Computed values

heavily doped InGaZnO$_4$ (R3m) in which 1.4×10²¹ silicon atoms per cm³ replace 11.1% of the gallium atoms, crystal with separate Ga and Zn layers, neutral dopants in a periodic supercell, undoped r2SCAN lattice parameters, without SOC by LAK on r2SCAN geometries (remark: the same calculation in HSE06 missed its lab check) → band-filling shift of the absorption edge for as many electrons in the rigid bands of the dopant-free host 1.323 eV, m*$_e$,opt of the undoped host in the RBA at matched carrier density 0.466 m_e, bare plasma energy for the same number of electrons in the rigid bands of the undoped host 2.01 eV
glassy InGaZnO$_4$, O atom (bonded to 2 Ga and 1 Zn at 1.84 to 1.95 Å), quenched structure 1, no defects by r²SCAN (remark: such values missed their lab check; a learned potential made the glass) → ¹⁷O QCC (C_Q) 5.11 MHz, quadrupolar asymmetry parameter η$_Q$ 0.13